Simulation summary

Formula & Space group & Case & lab value & Theory & Remark & Result \\
\hline
B2 C18 F12 O4 & P2$_1$/c & H at an interstitial site & - & the study of a defect (r2SCAN+rVV10, against HSE06's band edges) & - & E$_f$(defect) at E$_F$ = (E$_V$ + E$_C$)/2 for the most favorable chemical potentials 1.64 eV \\
Cl1 O4 Sr2 V1 & Pbcm & - & - & DD-r2SCANH with spin-orbit coupling & - & smallest vertical gap relative to the band gap E$_g$, both from DD-r2SCANH 0.00 eV \\
As1 Au1 Sb2 & P4mm & (001) surface plane & - & the study of adsorption in HSE06+D4 (starting from r2SCAN's structures) & on one of two sides that nearly tie & energy change on hydrogen adsorption using the HSE06 hybrid functional with Grimme's D4 dispersion 0.36 eV \\
HgGa2Se2 & R-3m & - & - & r²SCAN & - & splitting between the spin-up and spin-down conduction band minima 0.00 eV; CB to CB+1 separation ΔE at the CBM k-point 1.45 eV; minimum splitting between the top two valence bands near the VBM 1.08 eV; m$_h$* along the lightest direction 0.14 m_0; effective hole mass m$_h$* along the direction of largest mass 2.57 m_0; depth of the highest opposite-spin valence state below the valence band maximum 0.00 eV \\
Hf1 In1 & P4/mmm & (101) surface plane & - & RPBE & - & RPBE ΔE$_{ads}$(*H) -0.62 eV; RPBE adsorption energy of OH -1.42 eV; RPBE adsorption energy difference ΔE_H − ΔE_OH 0.79 eV \\
scheelite LuVO$_4$ & - & - & LuVO4 (zircon-type, I41/amd): density 6.266 g/cm³ (single crystal, 296 K, X-ray density, single-crystal X-ray diffraction) & r²SCAN & - & mass density 7.09 g/cm^3; formation energy with respect to competing phases 21 meV per atom; E$_{coh}$ 6.62 eV/atom \\
pyrochlore Ca$_2$Ir$_2$O$_7$ & - & - & - & r²SCAN & - & mass density 7.24 g/cm^3; formation energy with respect to competing phases -13 meV per atom; E$_{coh}$ 5.28 eV/atom; D(E$_F$) 0.44 per eV per atom \\
Be2 Te3 Zn1 & Cc & - & - & r²SCAN & - & V/N 24.5 Å3/atom \\
As1 Au1 F6 O2 S1 & P2$_1$/c & - & - & G0W0@r2SCAN & - & calculated smallest vertical QP gap minus fundamental QP gap (G₀W₀ without e–h interaction) 0.02 eV \\
CuC$_6$N$_4$H$_6$ & P2$_1$/c & - & - & HSE06 & - & calculated band gap 2.97 eV \\
Ag1 Cd2 Ga1 S2 Te2 & Cm & - & - & HSE06 & - & calculated band gap 0.48 eV \\
Ge2 Mg6 Si1 & Immm & - & - & r2SCAN+rVV10 & - & V/N 21.2 Å3/atom \\
Ni4Ga3Si & R3 & - & - & RPBE & +0.06 eV on another face & RPBE ΔE$_{ads}$(*H) -0.34 eV \\
Ga15 N16 P1 & Im$\bar{3}$m & (411) surface plane & - & r²SCAN & - & surface energy σ 0.60 J/m2 \\
InRhO$_3$ perovskite & - & - & - & the Wannier-Mott model (on r2SCAN's masses and permittivity) & by the Wannier-Mott model & calculated electron–hole binding energy counted in the optical gap E$_{opt}$ 0.06 eV \\
O12 Sc4 Ti3 & R$\bar{3}$ & - & - & r²SCAN & - & formation energy from the elements -3.54 eV/atom \\